{"formula": "H2* + O* → OH* + H* on Mo(110) (10.7 O/nm² precoverage)", "case": "slab area 1.12 × 10⁻¹⁴ cm² per cell", "xc": "r²SCAN+rVV10//rev-vdW-DF2", "remark": "the same calculation in rev-vdW-DF2 missed its lab check on clean surfaces' barriers; the layer rearranges into a lower form than its reference; the layer has a lower arrangement that the search missed; the layer rearranges into a higher form than its reference, and a lower one may exist", "reverse activation barrier from the separately adsorbed products [eV]": 1.66}
{"formula": "breakdown of CHCHCHC* into CHCHC* and CH* on an Ru(0001) surface carrying a preadsorbed O layer of 11.8 atoms per nm²", "case": "slab area 1.02 × 10⁻¹⁴ cm² per cell", "xc": "optB88-vdW//rev-vdW-DF2", "remark": "the same calculation in rev-vdW-DF2 missed its lab check on clean surfaces' barriers; the layer rearranges into a higher form than its reference, and a lower one may exist", "reverse activation barrier from the separately adsorbed products [eV]": 0.87}